## Mg_Si defect 0.7 Å beneath the Si/Ti-terminated (210) surface of TiSi, in the b < c < a setting, Mg leaves the lattice site during relaxation
RPBE on rescaled rev-vdW-DF2 geometries results
remark: the same calculation in rev-vdW-DF2 missed its lab check on pure metals
substitution energy of Mg for Si relative to bulk Mg and bulk Si: 2.36 eV
impurity segregation energy, E(this site) − E(same site type 5.0 Å deep): -0.25 eV